Computed values

Carbon substituting for silicon next to phosphorus substituting for silicon in α-quartz SiO$_2$ (P3$_2$21) (global-minimum configuration found for each charge state) was studied in DD-r²SCAN (remark: not checked against measurements), where its lowest principal value of the elastic dipole (positive if it expands the crystal) (charge +1, Fermi level at the valence band top) equals -10.3 eV, its middle principal value of the elastic dipole (positive if it expands the crystal) (charge +1, Fermi level at the valence band top) equals -8.0 eV and its highest principal value of the elastic dipole (positive if it expands the crystal) (charge +1, Fermi level at the valence band top) equals 0.2 eV.
Titanium in an interstitial position in hexagonal GaN (global-minimum configuration found for each charge state) was studied in r²SCAN (remark: not checked against measurements), where its lowest principal value of the elastic dipole (positive if it expands the crystal) (charge +2, Fermi level at the valence band top) equals 11.0 eV, its middle principal value of the elastic dipole (positive if it expands the crystal) (charge +2, Fermi level at the valence band top) equals 22.5 eV and its highest principal value of the elastic dipole (positive if it expands the crystal) (charge +2, Fermi level at the valence band top) equals 22.5 eV.
Within r²SCAN, molybdenum in an interstitial position in baddeleyite-type HfO$_2$ (global-minimum configuration found for each charge state) (remark: the supercell may bias an open shell's anisotropy; not checked against measurements) is found to have a lowest principal value of the elastic dipole (positive if it expands the crystal) (charge +1, Fermi level at the valence band top) of 13.2 eV, a middle principal value of the elastic dipole (positive if it expands the crystal) (charge +1, Fermi level at the valence band top) of 16.7 eV and a highest principal value of the elastic dipole (positive if it expands the crystal) (charge +1, Fermi level at the valence band top) of 26.3 eV.
Ga on Al's site in α-Al2O3 (R-3c) (in its lowest form at each charge) was studied in HSEsol (remark: not checked against measurements), where its lowest principal value of the elastic dipole (positive if it expands the crystal) (charge 0) equals 3.9 eV, its middle principal value of the elastic dipole (positive if it expands the crystal) (charge 0) equals 4.8 eV and its highest principal value of the elastic dipole (positive if it expands the crystal) (charge 0) equals 4.8 eV.
Within DD-r²SCAN, a vacancy of O next to interstitial H in HfZrO4 (Pc) (an ordered alloy, in its lowest form at each charge) (remark: not checked against measurements) is found to have a lowest principal value of the elastic dipole (positive if it expands the crystal) (charge -1, Fermi level at the valence band top) of -3.2 eV, a middle principal value of the elastic dipole (positive if it expands the crystal) (charge -1, Fermi level at the valence band top) of -1.1 eV and a highest principal value of the elastic dipole (positive if it expands the crystal) (charge -1, Fermi level at the valence band top) of 8.8 eV.
Within r²SCAN, niobium in an interstitial position in diamond cubic Si (global-minimum configuration found for each charge state) is found to have a lowest principal value of the elastic dipole (positive if it expands the crystal) (charge 0) of 4.1 eV, a middle principal value of the elastic dipole (positive if it expands the crystal) (charge 0) of 4.1 eV and a highest principal value of the elastic dipole (positive if it expands the crystal) (charge 0) of 5.3 eV.
B on Ga's site next to a vacancy of Ga in beta-Ga2O3 (C2/m) (in the lowest form on its migration path) was studied in r²SCAN (remark: a rival form or path lies close; not checked against measurements), where its lowest principal value of the elastic dipole (positive if it expands the crystal) (charge -3, Fermi level at the valence band top) equals -7.0 eV, its middle principal value of the elastic dipole (positive if it expands the crystal) (charge -3, Fermi level at the valence band top) equals 0.3 eV and its highest principal value of the elastic dipole (positive if it expands the crystal) (charge -3, Fermi level at the valence band top) equals 10.3 eV.
Within DD-r²SCAN, manganese substituting for zirconium in monoclinic ZrO$_2$ (global-minimum configuration found for each charge state) (remark: the supercell may bias an open shell's anisotropy; not checked against measurements) is found to have a lowest principal value of the elastic dipole (positive if it expands the crystal) (charge 0) of -18.1 eV, a middle principal value of the elastic dipole (positive if it expands the crystal) (charge 0) of -6.7 eV and a highest principal value of the elastic dipole (positive if it expands the crystal) (charge 0) of -1.5 eV.
Within r²SCAN, fluorine in an interstitial position in C54 TiSi$_2$ (Fddd) (in the lowest-energy configuration along its migration path) (remark: a rival form or path lies close; not checked against measurements) is found to have a lowest principal value of the elastic dipole (positive if it expands the crystal) of 10.5 eV, a middle principal value of the elastic dipole (positive if it expands the crystal) of 11.2 eV and a highest principal value of the elastic dipole (positive if it expands the crystal) of 19.3 eV.
Interstitial La in 4H-SiC (P63mc) (in the lowest form on its migration path) was studied in GGA-PBEsol (remark: not checked against measurements), where its lowest principal value of the elastic dipole (positive if it expands the crystal) (charge +3, Fermi level at the valence band top) equals 18.5 eV, its middle principal value of the elastic dipole (positive if it expands the crystal) (charge +3, Fermi level at the valence band top) equals 43.2 eV and its highest principal value of the elastic dipole (positive if it expands the crystal) (charge +3, Fermi level at the valence band top) equals 45.8 eV.
Si on N's site next to interstitial H in β-Si3N4 (P63/m) (in its lowest form at each charge) was studied in HSE (remark: the pair may not be bound; not checked against measurements), where its lowest principal value of the elastic dipole (positive if it expands the crystal) (charge +2, Fermi level at the valence band top) equals 7.3 eV, its middle principal value of the elastic dipole (positive if it expands the crystal) (charge +2, Fermi level at the valence band top) equals 38.7 eV and its highest principal value of the elastic dipole (positive if it expands the crystal) (charge +2, Fermi level at the valence band top) equals 38.7 eV.
Copper substituting for zinc next to a vacant zinc site in B4 ZnO (global-minimum configuration found for each charge state) was studied in HSE (remark: not checked against measurements), where its lowest principal value of the elastic dipole (positive if it expands the crystal) (charge -1, Fermi level at the valence band top) equals -0.6 eV, its middle principal value of the elastic dipole (positive if it expands the crystal) (charge -1, Fermi level at the valence band top) equals 0.3 eV and its highest principal value of the elastic dipole (positive if it expands the crystal) (charge -1, Fermi level at the valence band top) equals 1.6 eV.
Within HSE, gallium substituting for silicon next to antimony substituting for silicon in zinc-blende Si$_{0.5}$Ge$_{0.5}$ (F$\bar{4}$3m) (atomically ordered alloy, global-minimum geometry for each charge state q) (remark: not checked against measurements) is found to have a lowest principal value of the elastic dipole (positive if it expands the crystal) (charge 0) of 8.6 eV, a middle principal value of the elastic dipole (positive if it expands the crystal) (charge 0) of 8.8 eV and a highest principal value of the elastic dipole (positive if it expands the crystal) (charge 0) of 9.0 eV.
Sulfur in an interstitial position in 2H-AlN (in the lowest-energy configuration along its migration path) was studied in GGA-PBEsol (remark: not checked against measurements), where its lowest principal value of the elastic dipole (positive if it expands the crystal) (charge 0) equals 19.9 eV, its middle principal value of the elastic dipole (positive if it expands the crystal) (charge 0) equals 20.3 eV and its highest principal value of the elastic dipole (positive if it expands the crystal) (charge 0) equals 29.4 eV.
F on O's site next to N on O's site in InGaZnO4 (P2/m) (with its cations ordered, in its lowest form at each charge) was studied in r²SCAN (remark: the supercell may bias an open shell's anisotropy; not checked against measurements), where its lowest principal value of the elastic dipole (positive if it expands the crystal) (charge +1, Fermi level at the valence band top) equals 3.9 eV, its middle principal value of the elastic dipole (positive if it expands the crystal) (charge +1, Fermi level at the valence band top) equals 4.6 eV and its highest principal value of the elastic dipole (positive if it expands the crystal) (charge +1, Fermi level at the valence band top) equals 10.1 eV.
Within HSE, manganese substituting for lanthanum in hexagonal La$_2$O$_3$ (P$\bar{3}$m1) (global-minimum configuration found for each charge state) (remark: the supercell may bias an open shell's anisotropy; not checked against measurements) is found to have a lowest principal value of the elastic dipole (positive if it expands the crystal) (charge 0) of -6.7 eV, a middle principal value of the elastic dipole (positive if it expands the crystal) (charge 0) of -1.3 eV and a highest principal value of the elastic dipole (positive if it expands the crystal) (charge 0) of 1.1 eV.
Within GGA-PBEsol, gallium in an interstitial position in C (Fd$\bar{3}$m) (in the lowest-energy configuration along its migration path) (remark: a rival form or path lies close; the same calculation in r2SCAN missed its lab check) is found to have a lowest principal value of the elastic dipole (positive if it expands the crystal) (charge +1, Fermi level at the valence band top) of 34.9 eV, a middle principal value of the elastic dipole (positive if it expands the crystal) (charge +1, Fermi level at the valence band top) of 51.5 eV and a highest principal value of the elastic dipole (positive if it expands the crystal) (charge +1, Fermi level at the valence band top) of 81.9 eV.
Boron substituting for silicon next to a vacant oxygen site in zircon-type HfSiO$_4$ (global-minimum configuration found for each charge state) was studied in r²SCAN (remark: the supercell may bias an open shell's anisotropy; not checked against measurements), where its lowest principal value of the elastic dipole (positive if it expands the crystal) (charge 0) equals -12.2 eV, its middle principal value of the elastic dipole (positive if it expands the crystal) (charge 0) equals -7.8 eV and its highest principal value of the elastic dipole (positive if it expands the crystal) (charge 0) equals -3.6 eV.